- Co5TiAs (space group P4/mmm, tetragonal): PET-OMat-S (machine-learned potential) cell volume per atom 12.3 Å^3/atom
- ordered MgS0.2Se0.2Te0.6 (space group R3m, rhombohedral): r²SCAN cell volume per atom 29.7 Å^3/atom